{"formula": "Al10 Cu1 Ir1", "sg": "Pmmm", "xc": "PBEsol", "volume per atom [Å³/atom]": 15.3}
{"formula": "Ag1 F6 Tl1 V1", "sg": "F-43m", "xc": "r²SCAN", "volume per atom [Å³/atom]": 17.1}
{"formula": "Co3 Ni4 Pd1", "sg": "Pmm2", "xc": "PBEsol", "volume per atom [Å³/atom]": 11.0}
{"formula": "Cd5 Fe1 Zr6", "sg": "Immm", "case": "4 GPa", "xc": "r²SCAN", "volume per atom [Å³/atom]": 19.9}
{"formula": "Ru8 W1", "sg": "I4/mmm", "xc": "HSE03", "volume per atom [Å³/atom]": 13.6}
{"formula": "Bi3SbS2Te4", "sg": "R3m", "case": "-2.4% biaxial strain in the (0001) plane", "xc": "rev-vdW-DF2", "volume per atom [Å³/atom]": 30.4}
{"formula": "Pt2Ge3Se5", "sg": "R-3m", "case": "at 12 GPa", "xc": "PBEsol", "volume per atom [Å³/atom]": 17.5}
{"formula": "IrPdGe2Si2", "sg": "R-3m", "xc": "PBEsol", "volume per atom [Å³/atom]": 16.5}
{"formula": "Ni2CuIn4", "sg": "R-3m", "xc": "r²SCAN", "volume per atom [Å³/atom]": 18.7}
{"formula": "Fe2 Ge1 P1 Y1", "sg": "I4mm", "case": "-2.4% uniaxial strain parallel to [110]", "xc": "r²SCAN", "volume per atom [Å³/atom]": 14.5}
{"formula": "In1 Ni1 Zr4", "sg": "P4/mcc", "case": "6 GPa", "xc": "PBEsol", "volume per atom [Å³/atom]": 19.1}
{"formula": "Hf3 O10 Sr4", "sg": "I4/mmm", "case": "5 GPa", "xc": "PET-OMat-S+D3(BJ) (machine-learned potential)", "volume per atom [Å³/atom]": 14.0}